Calculated properties

* orthorhombic Mg2LaPd (space group Cmcm, orthorhombic): PBEsol energy of formation -0.51 eV per atom
* monoclinic IrSbP (001) surface (space group P21/c, monoclinic), t_film = 8.6 Å: HSE06 (remark: doubtful) work function 4.76 eV
* orthorhombic In2AlSb3 (space group Pmmn, orthorhombic), Al(i) (q = 0), supercell size: 24 atoms: PBEsol density of states within about 0.4 eV of the Fermi level 0.376 states/eV per atom
* Hf2TiTe6 (space group P-31m): r2SCAN-L (remark: doubtful: it includes the strain energy of another functional's geometry) energy of mixing from TiTe2 and HfTe2 in the P-3m1 structure 9.536 meV/atom
* orthorhombic TaNb2Mo2Si10 (001) surface (space group Fmmm, orthorhombic), t_film = 11.4 Å: r2SCAN+D3(BJ) work function 3.76 eV
* tetragonal Mg2Rh5CoB2 (space group P4/mbm, tetragonal): PBEsol density of states within about 0.4 eV of the Fermi level 0.565 states/eV per atom, spin polarisation near the Fermi level -34.55 %, largest spin moment on one atom 2.032 μB
* trigonal Ba2SnTe3 (11-20) surface (space group P-3m1, trigonal), t_film = 4.8 Å: PBEsol ionization potential 4.10 eV
* monoclinic La2Ir2Ni (space group C2/m, monoclinic), Ag(Ir), site fraction 1/12: HSE06 (remark: doubtful: it includes the strain energy of another functional's geometry) substitution energy 1.16 eV
* tetragonal InGa5Al2N8 (space group P-42m, tetragonal), Al(i) (q = 0), supercell size: 32 atoms: r2SCAN+rVV10 calculated widest gap near the Fermi level 1.290 eV, calculated gap between filled and empty levels 0.000 eV
* orthorhombic CdSiSbAs (space group I212121, orthorhombic): SevenNet-l3i5 (machine-learned potential) shear modulus (Hill average) 15.13 GPa, Young's modulus (Hill average) 40.86 GPa, highest zone-centre vibration of the computed cell 310.8 cm⁻¹, energy of mixing from CdSiAs2 and CdSiSb2 in the I-42d structure 33.66 meV/atom, Poisson's ratio (Hill average) 0.350, longitudinal speed of sound in a polycrystal 3.620 km/s
* tetragonal V3Cr2 (001) surface (space group I4/mmm, tetragonal), t_film = 14.5 Å: r2SCAN density of states within about 0.2 eV of the Fermi level 0.996 states/eV per atom
* monoclinic Y2CoIr2Rh (space group C2/m, monoclinic): PBEsol bulk modulus 190 GPa
* Ruddlesden-Popper Ba2ZrO4, Ir(Zr), site fraction 1/5: PBEsol substitution energy 7.92 eV
* cubic Co6BSn2 (space group Fm-3m, cubic): PBEsol+DMFT largest lasting moment of a d shell in the paramagnet 0.334 μB, largest instantaneous moment of a d shell 1.442 μB, mass enhancement of the quasiparticles 1.676
* monoclinic CoNiInSb (100) surface (space group P21, monoclinic), t_film = 9.7 Å: HSE12s work function 4.44 eV
* Sr2Zr3O8 (space group C2/m), (110) surface, 5.6 Å film: r2SCAN ionization potential 5.70 eV